DFT results

Formula	Theory	Remark	Energy of the Ni_Ag–V_Ag pair relative to the most stable Ni state there [eV]
Ni transport along the Σ9 (221) symmetric [1-10]-tilt grain boundary in face-centered cubic Ag	RPBE	the same calculation in r2SCAN missed its lab check; may depend on the cell's width	0.38